DFT results

r²SCAN run on Σ55 (756)[11-2] symmetric tilt grain boundary in fcc Ir finished: r_void,max (void center to nearest nucleus) = 2.22 Å
B2GP-PLYP-D3(BJ)//ωB97X-D3(BJ) run on the gas-phase dissociative ionization e⁻ + RuEt(CO)2 → Ru(CO)2⁺ + C2H5 + 2 e⁻ (remark: not checked against measurements) finished: thermodynamic threshold energy at 0 K = 10.20 eV
optB88-vdW//rev-vdW-DF2 run on reaction of adsorbed NH with adsorbed O to give adsorbed OH and adsorbed N on Si-terminated IrSi(011) (lattice constants b < a < c) (remark: the same calculation in rev-vdW-DF2 missed its lab check) finished: Ea relative to separately adsorbed reactants = 0.17 eV
r²SCAN on HSE06 geometries run on 4H-silicon carbide, oxygen–oxygen defect pair (Oᵢ–Oᵢ), 4H polytype, charge +1, spin 1/2, about Cs symmetry, nucleus: O with 1 C at 1.42 Å and 1 Si at 1.58 Å, part of the defect, 2.27 Å from the atom with the most spin (remark: this charge is never the stable one; in a test radical the isotropic part was over 25% off the all-electron value) finished: isotropic ¹⁷O HFCC = -59.3 MHz, ¹⁷O anisotropic HFCC A_aniso (A∥ = A_iso + 2A_aniso) = -5.06 MHz
r²SCAN+rVV10 run on one B atom on free-standing monolayer h-BN with a single N vacancy, the relaxed defect's two sides differ, and one is called the upper, where it lands from below finished: theoretical Γ-point energy gap Eg in a supercell with 71 sheet atoms = 1.83 eV
CCSD(T)//ωB97X-D3(BJ) run on gaseous BBr2I, name: dibromoiodoborane finished: vertical IE = 9.82 eV, IP_ad = 9.72 eV
r²SCAN+rVV10 run on polar Pca2₁ phase of Hf₀.₅Zr₀.₅O₂ with 6.25 cat.% Sc and compensating vacancies on 1.56% of O sites, (001) film, -2% biaxial strain, one Hf₁₅Zr₁₅Sc₂O₆₃ SQS, lowest-barrier unconstrained switching path found, 32 f.u. (remark: not checked against measurements; the path passes a structure below both polar states) finished: polarisation switching barrier = 29.2 meV per formula unit
HSE06 (partly with r²SCAN force constants) + T-matrix and Boltzmann transport run on aluminum arsenide (AlAs), substitutional carbon impurity at the aluminum site (C_Al), 1 × 10²⁰ cm⁻³ neutral defects, each with 1 unpaired spin (remark: the same calculation in r2SCAN missed its lab check; leaves out scattering by the defect's spin or reorientation; the change in the bonds probably reaches beyond the atoms calculated; from a small supercell, whose images affect the defect strongly) finished: lattice thermal conductivity at room temperature with defect scattering from the mass difference only = 91.2 W/mK, LTC at room temperature with the defect modelled solely by changes in interatomic force constants = 55.6 W/mK
r²SCAN+rVV10 run on wurtzite CoO(0001) with 5.7 bridging OH per nm² (a model of cobalt's native oxide), reaction O-H* + Ru(tmm)(CO)3 → O-Ru(CO)3(tmm·H)* (Ru(tmm)(CO)3 = tricarbonyl(trimethylenemethane)ruthenium) at a full inhibitor layer of acetylacetone (enol) (bound by Hacac + OH* → C5H7O2* + H2O; 2.8 per nm²), less one molecule per cell,, 1.40 nm² cell (remark: not checked against measurements; from a constrained structure, not a true saddle; the true top may be higher) finished: apparent activation energy relative to the separated reactants = 0.95 eV, ΔE‡ (from the adsorbed state) = 1.65 eV, ETS(inhibited) − ETS(uninhibited), each at its best site = 0.75 eV
rev-vdW-DF2 run on CHCC adsorbed on Rh(211) finished: net adsorbate charge (Bader partitioning of the electron density) = -0.55 e, ΔΦ_ads at an area of 1.07 nm² per adsorbate = -0.23 eV, maximum harmonic vibrational wavenumber of the adsorbate = 3115 cm⁻¹
PBEsol on rescaled r²SCAN geometries (VASP) run on aluminum antimonide (AlSb) in #216, substitutional Te on the Sb site at the (111) intrinsic stacking fault, charge state +1 (remark: not checked against measurements; uncertain by about 0.005 eV from the potential step across the fault) finished: dopant segregation energy at the site closest to the fault plane, taken from the side of the polar fault with the lower dopant energy, negative values meaning segregation is favored = -0.007 eV
r²SCAN-D4//ωB97X-D3(BJ) run on gas-phase dissociation EtSH → CH2CH2SH + H, parent molecule: ethanethiol (remark: not checked against measurements) finished: BDE at 0 K = 4.03 eV